Computed values

| Crystal | Space group | System | Functional | Maximum spin magnetic moment on a single atom [μ_B] |
|---|---|---|---|---|
| monoclinic CuFeI4 | #5 | Ru_Fe defect, substitution level 1/6 | r²SCAN | 3.713 |